Calculated properties

## GdNiSb [F-43m]
HSE06 results
largest spin moment on one atom: 6.917 μB

## YPd$_5$Si [P4/mmm], Au-for-Pd substitution (Au$_{Pd}$) (12-fold site), 1 in 20
r2SCAN results
substitution energy: 0.38 eV

## Ti3Nb2Al2 [R-3m], neutral Al-on-Ti antisite (next to 4 Al, 6 Nb and 4 Ti), 28-atom cell
LDA results
density of states within about 0.4 eV of the Fermi level: 1.018 states/eV per atom

## Zr$_2$Co$_2$Cu [P4/mbm]
r²SCAN+rVV10 results
density of states within about 0.2 eV of the Fermi level: 0.982 states/eV per atom

## KNaLi$_2$S$_2$ [P4mm], Sr-for-K substitution (Sr$_{K}$), 1 in 4
r²SCAN+D3(BJ) results
computed widest gap near the Fermi level: 3.338 eV
computed gap between filled and empty levels: 0.000 eV

## CaMg$_5$As$_4$ [P$\bar{3}$m1], (11$\bar{2}$0) slab, 8.6 Å film
PBEsol results
surface energy: 0.85 J/m²

## HfNb$_7$C$_6$Si$_2$ [P3m1], W-for-Nb substitution (W$_{Nb}$) (site 5 of 7), 3.57% W
r2SCAN results
remark: doubtful: a reported test of magnetic order or of stability may not show what is said of it
mean distance from the doped site to its 3 nearest neighbours: 2.108 Å

## Ti$_4$TaRu [C2/m], Zr-for-Ti substitution (Zr$_{Ti}$) (next to 1 Ru), 1 in 24
PBEsol results
density of states within about 0.4 eV of the Fermi level: 1.194 states/eV per atom

## Au$_4$Al [I4/m], (110) slab, 10.2 Å film
r²SCAN+SOC results
remark: doubtful
density of states within about 0.2 eV of the Fermi level: 0.246 states/eV per atom

## TaNbW$_2$ [P4/mmm], (110) slab, 6.8 Å film
r²SCAN+SOC results
density of states within about 0.2 eV of the Fermi level: 0.910 states/eV per atom

## TiWN$_2$ [P3m1]
v2-sregTM results
density of states within about 0.4 eV of the Fermi level: 0.579 states/eV per atom

## Ge$_3$C [R$\bar{3}$m], (11$\bar{2}$0) slab, 3.6 Å film
LDA results
ionization energy: 4.37 eV